Q: What does LAK on r2SCAN geometries give for a Ga atom (bonded to 5 O; 3.86 Å from the defect) at interstitial H (charge -1; as H on metal; nearest metals In at 1.7 Å, In at 3.1 Å, In at 3.2 Å, Ga at 3.4 Å and Ga at 3.5 Å) in a-In–Ga–Zn–O with cation ratio In:Ga:Zn = 2:2:1 (remark: such values missed their lab check; a learned potential made the glass; usually not the lowest form at this charge; includes a lasting rearrangement of the glass)?
A: The quadrupole coupling C_Q of ⁷¹Ga is 15.6 MHz.

Q: What does LAK on r2SCAN geometries give for a Ga atom (bonded to 4 O at 1.80 to 1.91 Å) in low-density non-crystalline InGaZnO4 (mass density 5.53 g/cm³) (defect-free, quenched sample 1) (remark: such values missed their lab check; a learned potential made the glass)?
A: The quadrupole coupling C_Q of ⁷¹Ga is 19.6 MHz.

Q: What does HSE06 on r2SCAN geometries give for a Ga atom (bonded to 4 O at 1.79 to 1.89 Å) in a-In–Ga–Zn–O with cation ratio In:Ga:Zn = 2:1:2 (defect-free, quenched sample 4) (remark: such values missed their lab check; a learned potential made the glass)?
A: The quadrupole coupling C_Q of ⁷¹Ga is 14.7 MHz.

Task: estimate the HSE06 on r2SCAN geometries result for a Ga atom (bonded to 5 O; 3.32 Å from the defect) at interstitial H (charge -1; as H on metal; nearest metals Zn at 1.8 Å, In at 1.9 Å, Zn at 2.5 Å, In at 2.7 Å and Ga at 3.3 Å) in a-In–Ga–Zn–O with cation ratio In:Ga:Zn = 3:1:2 (remark: such values missed their lab check; a learned potential made the glass; usually not the lowest form at this charge; includes a lasting rearrangement of the glass).
Answer: quadrupole coupling C_Q of ⁷¹Ga -26.6 MHz

Q: What does HSE06 on r2SCAN geometries give for a Ga atom (bonded to 5 O at 1.85 to 2.15 Å) (the higher in coupling of 2 such) in amorphous Ga2O3 (defect-free, quenched sample 2) (remark: such values missed their lab check; a learned potential made the glass)?
A: The quadrupole coupling C_Q of ⁷¹Ga is -11.3 MHz.

Q: What does HSE06 on r2SCAN geometries give for a Ga atom (bonded to 5 O at 1.88 to 2.09 Å) in amorphous Ga-Zn oxide (Ga:Zn = 1:1) (defect-free, quenched sample 1) (remark: such values missed their lab check; a learned potential made the glass)?
A: The quadrupole coupling C_Q of ⁷¹Ga is -23.1 MHz.

Q: What does r2SCAN with semicore states give for a Ga atom (bonded to 5 O at 1.90 to 2.07 Å) in amorphous In-Ga-Zn oxide (In:Ga:Zn = 1:3:2) (defect-free, quenched sample 1) (remark: such values missed their lab check; a learned potential made the glass)?
A: The quadrupole coupling C_Q of ⁷¹Ga is 21.4 MHz.

Q: What does LAK on r2SCAN geometries give for a Ga atom (bonded to 4 O; 3.71 Å from the defect) at interstitial H (charge -1; as a hydroxyl; nearest metals Ga at 2.4 Å, Ga at 2.4 Å, In at 2.5 Å, In at 2.6 Å and Ga at 3.0 Å) in amorphous In-Ga oxide (In:Ga = 1:5) (remark: such values missed their lab check; a learned potential made the glass; metals trap two of the electrons, and in HSE06 such forms are almost never as stable as charge +1)?
A: The quadrupole coupling C_Q of ⁷¹Ga is 14.6 MHz.